Computed values

formula & symmetry & functional & result \\
\hline
Cs$_3$BO$_3$ & P6$_3$/m, #176 & diffusion Monte Carlo on cohesion (with LDA's fixed nodes, against r2SCAN+rVV10) & cohesive energy correction ΔE$_{coh}$ from diffusion quantum Monte Carlo -0.16 eV/atom \\
CsKAu$_2$ & Fm$\bar{3}$m, #225 & r2SCAN meta-GGA & heat of formation -0.3 eV/atom \\
VIrBe & Pnma & r2SCAN meta-GGA & volume 12 Å³/atom \\
CoFeCl6 & R3 & r2SCAN+U & volume 23 Å³/atom \\